Computed values

[r2SCAN+rVV10] ZrPI, Te at the I position (Te_I) in a sheet, 25% Te (remark: doubtful): workfunction = 6.63 eV
[DFT (PBEsol)] HfZrO4 (space group #19): ρ = 8.044 g/cm^3, mean nearest-neighbour distance = 2.090 angstrom, cell parameter a = 5.166 angstrom, b = 5.272 angstrom, lattice parameter c = 10.12 angstrom, Hf–neighbour distance averaged over the 7 closest atoms = 2.132 angstrom
[r2SCAN meta-GGA] (0 1 0) InGa3As3Sb surface (space group #8), 10.4 Å film: calculated band-gap energy = 0.92 eV
[DFT (PBEsol)] (11-20) CdInAlO4 surface (space group #160), 6.7 Å film (remark: doubtful: it includes the strain energy of another functional's geometry): surface formation energy = 1.08 J m⁻²
[PBE+D3] InGaSSe (space group #160), atomically thin sheet, 1 layer: cleavage energy = 0.28 J m⁻²
[HSE06 hybrid DFT] YSc2In2N5 (space group #44), C at the N position (C_N) (site 1 of 5), 1 in 15: calculated E_LUMO − E_HOMO = 0.691 eV, total spin moment per cell = 1 μ_B, maximum spin magnetic moment on a single atom = 0.504 μ_B
[DFT (PBE)] Ta2VNb3C6 (space group C2/m): volume = 11.0 Å³/atom
[MS2] Bi2BrI2Cl3, atomically thin sheet (remark: doubtful): EA = 4.20 eV